| compound | space group | method | E$_f$ [eV atom⁻¹] |
|---|---|---|---|
| CuCd$_2$AlS$_4$ | I$\bar{4}$, #82 | r²SCAN | -0.88 |
| ZnIn$_2$SiN$_4$ | I$\bar{4}$2m, #121 | r²SCAN | -0.47 |
| MgSiAsP | I2$_1$2$_1$2$_1$, #24 | r2SCAN+rVV10 | -0.46 |
| Li$_2$CdI$_4$ | I$\bar{4}$2m, #121 | r2SCAN+rVV10 | -1.07 |
| Ag$_2$ZnIn$_2$S$_5$ | Cm, #8 | HSE06 | -0.62 |
| ScInTe$_3$ | Cmc2$_1$, #36 | HSE06+D3 | -0.85 |
| MgGaH5 | Pnma | r2SCAN+rVV10 | -0.06 |
| ZrSi2-type hafnium digermanide | - | r²SCAN | -0.48 |